DFT results

| Formula | Symmetry | Method | Remark | Result |
|---|---|---|---|---|
| B2 RuGa | Pm-3m | r2SCAN + Boltzmann transport with electron-phonon scattering | this method missed its lab check | intrinsic (phonon-limited) resistivity ρ at 295 K 10.3 micro-ohm cm; electron mean free path λ at 295 K, from the ρλ product and the phonon-limited resistivity 5.67 nm |
| PdBi | P6<sub>3</sub>/mmc | PBEsol + Boltzmann transport with electron-phonon scattering | the same calculation in r2SCAN missed its lab check | phonon-limited electrical resistivity along a at 295 K 10.3 micro-ohm cm; c-axis phonon-limited resistivity at 295 K 13.3 micro-ohm cm; 295 K lattice-scattering resistivity ρ<sub>ph</sub> (harmonic mean over the three principal axes) 11.1 micro-ohm cm; electron mean free path λ at 295 K, from the ρλ product and the phonon-limited resistivity 8.79 nm |
| LiMgPdSn | F-43m | r2SCAN + Boltzmann transport with electron-phonon scattering | this method missed its lab check | intrinsic (phonon-limited) resistivity ρ at 295 K 8.21 micro-ohm cm; electron mean free path λ at 295 K, from the ρλ product and the phonon-limited resistivity 14.6 nm |
| Li<sub>2</sub>CdPb | Fm-3m | r2SCAN + Boltzmann transport with electron-phonon scattering | this method missed its lab check | intrinsic (phonon-limited) resistivity ρ at 295 K 18.9 micro-ohm cm; electron mean free path λ at 295 K, from the ρλ product and the phonon-limited resistivity 6.09 nm |
| δ-YH<sub>2</sub> | - | r2SCAN + Boltzmann transport with electron-phonon scattering | this method missed its lab check | intrinsic (phonon-limited) resistivity ρ at 295 K 15.9 micro-ohm cm; electron mean free path λ at 295 K, from the ρλ product and the phonon-limited resistivity 9.46 nm |
| 4H hexagonal Ag | - | PBEsol + Boltzmann transport | - | phonon-limited electrical resistivity along a at 295 K 1.82 micro-ohm cm; c-axis phonon-limited resistivity at 295 K 1.73 micro-ohm cm; average electrical resistivity over crystal directions at 295 K, phonon scattering only 1.79 micro-ohm cm |
| D88 Ti<sub>5</sub>Si<sub>3</sub> | - | r2SCAN + Boltzmann transport | this method missed its lab check | phonon-limited electrical resistivity along a at 295 K 60.8 micro-ohm cm; c-axis phonon-limited resistivity at 295 K 30.2 micro-ohm cm; average electrical resistivity over crystal directions at 295 K, phonon scattering only 45.5 micro-ohm cm |
| AgCdSb | F-43m | PBEsol + Boltzmann transport with electron-phonon scattering | the same calculation in r2SCAN missed its lab check; without dispersion, so weakly bound layers or chains may lie too far apart | intrinsic (phonon-limited) resistivity ρ at 295 K 25.0 micro-ohm cm; electron mean free path λ at 295 K, from the ρλ product and the phonon-limited resistivity 6.36 nm |
| B33 ZrAl | - | r2SCAN + Boltzmann transport | this method missed its lab check | phonon-limited electrical resistivity along a at 295 K 18.1 micro-ohm cm; phonon-limited electrical resistivity along b at 295 K 46.3 micro-ohm cm; c-axis phonon-limited resistivity at 295 K 39.8 micro-ohm cm; average electrical resistivity over crystal directions at 295 K, phonon scattering only 29.4 micro-ohm cm |
| YPd<sub>2</sub>Si<sub>2</sub> | I4/mmm | r2SCAN + Boltzmann transport | this method missed its lab check | phonon-limited electrical resistivity along a at 295 K 20.8 micro-ohm cm; c-axis phonon-limited resistivity at 295 K 8.59 micro-ohm cm; average electrical resistivity over crystal directions at 295 K, phonon scattering only 14.1 micro-ohm cm |
| L21 MgNi<sub>2</sub>Sn | - | r2SCAN + Boltzmann transport | this method missed its lab check | intrinsic (phonon-limited) resistivity ρ at 295 K 8.48 micro-ohm cm; intrinsic (phonon-limited) resistivity ρ at 373 K 10.8 micro-ohm cm; intrinsic (phonon-limited) resistivity ρ at 673 K 19.7 micro-ohm cm |
| ScCu<sub>2</sub>Si<sub>2</sub> | I4/mmm | RPBE + Boltzmann transport | the same calculation in r2SCAN missed its lab check | phonon-limited electrical resistivity along a at 295 K 10.3 micro-ohm cm; c-axis phonon-limited resistivity at 295 K 11.9 micro-ohm cm; average electrical resistivity over crystal directions at 295 K, phonon scattering only 10.8 micro-ohm cm |